Task: estimate the r2SCAN+rVV10 result for Nb3PoAt7 (P3m1).
Answer: average net Bader charge per Nb atom 1.07 e, average net Bader charge per Po atom -0.40 e and average net Bader charge per At atom -0.40 e

Task: estimate the r2SCAN+rVV10 result for BaSrMgRh (R3m).
Answer: average net Bader charge per Ba atom 0.82 e, average net Bader charge per Sr atom 0.94 e, average net Bader charge per Mg atom 1.07 e and average net Bader charge per Rh atom -2.83 e

Q: What does r²SCAN give for Zr₈ZnSn₂ (C2/m)?
A: The average net Bader charge per Zr atom is 0.52 e, the average net Bader charge per Zn atom is -1.23 e and the average net Bader charge per Sn atom is -1.47 e.

Task: estimate the r2SCAN+rVV10 result for BiSF (P3m1).
Answer: average net Bader charge per Bi atom 1.68 e, average net Bader charge per S atom -0.88 e and average net Bader charge per F atom -0.81 e

Q: What does r²SCAN give for HfTi3As2P2 (P3m1)?
A: The average net Bader charge per Hf atom is 1.72 e, the average net Bader charge per Ti atom is 1.49 e, the average net Bader charge per As atom is -1.35 e and the average net Bader charge per P atom is -1.74 e.

Q: What does r²SCAN give for CaRu₂GeP (I4mm)?
A: The average net Bader charge per Ca atom is 1.42 e, the average net Bader charge per Ru atom is -0.40 e, the average net Bader charge per Ge atom is -0.08 e and the average net Bader charge per P atom is -0.54 e.

Q: What does r²SCAN give for InGa₂ (I4/mmm)?
A: The average net Bader charge per In atom is 0.13 e and the average net Bader charge per Ga atom is -0.07 e.

Task: estimate the r²SCAN result for Bi7O6F9 (Aem2).
Answer: average net Bader charge per Bi atom 2.09 e, average net Bader charge per O atom -1.25 e and average net Bader charge per F atom -0.79 e

Task: estimate the r²SCAN result for Y₂MnNiAl₄ (Amm2).
Answer: average net Bader charge per Y atom 1.55 e, average net Bader charge per Mn atom -1.63 e, average net Bader charge per Ni atom -2.54 e and average net Bader charge per Al atom 0.27 e

Q: What does r²SCAN give for Zr₅C₄N (Immm)?
A: The average net Bader charge per Zr atom is 2.02 e, the average net Bader charge per C atom is -2.06 e and the average net Bader charge per N atom is -1.87 e.

Q: What does r²SCAN give for Ni₃Rh₄ (Immm)?
A: The average net Bader charge per Ni atom is 0.20 e and the average net Bader charge per Rh atom is -0.15 e.

Q: What does r2SCAN+rVV10 give for K3PmBi2Se6 (C2/m)?
A: The average net Bader charge per K atom is 0.80 e, the average net Bader charge per Pm atom is 1.88 e, the average net Bader charge per Bi atom is 1.20 e and the average net Bader charge per Se atom is -1.11 e.

Q: What does r2SCAN+rVV10 give for Bi₂Ge₂S₅ (P-3m1)?
A: The average net Bader charge per Bi atom is 1.29 e, the average net Bader charge per Ge atom is 0.90 e and the average net Bader charge per S atom is -0.88 e.

Q: What does r²SCAN give for scheelite-type praseodymium(III) arsenate?
A: The average net Bader charge per Pr atom is 2.35 e, the average net Bader charge per As atom is 2.86 e and the average net Bader charge per O atom is -1.30 e.

Task: estimate the r2SCAN+U result for RaCe₂Mn₂O₇ (I4/mmm).
Answer: average net Bader charge per Ra atom 1.60 e, average net Bader charge per Ce atom 2.15 e, average net Bader charge per Mn atom 1.73 e and average net Bader charge per O atom -1.34 e

Q: What does r2SCAN+rVV10 give for C4H5N3 (Cmc21)?
A: The average net Bader charge per C atom is 0.71 e, the average net Bader charge per H atom is 0.18 e and the average net Bader charge per N atom is -1.25 e.